Simulation summary

## HfZrO4 in Pc, C on O's site next to Ti on Hf's site, polar orthorhombic phase, Hf and Zr in alternate (001) planes, charge +1, spin 1/2, on the O site with 2 Hf and 1 Zr at a mean 2.11 Å, about C1 symmetry, nucleus: C with 1 O at 1.38 Å, 1 Ti at 2.02 Å, 1 Hf at 2.29 Å and 2 Zr at 2.59 to 2.94 Å, part of the defect and with the most spin
PBEsol on HSE06 geometries results
remark: this charge is never the stable one
carbon-13 contact hyperfine coupling: 31.2 MHz
¹³C anisotropic hyperfine parameter b (A∥ = a + 2b): 47.9 MHz
net unpaired spin inside the atomic Voronoi polyhedron: 0.540 electrons